r²SCAN+rVV10 predicts that the (100) surface of Co2ZrGe2 [I4/mmm] (3.8 Å film) has a work function φ of 4.51 eV.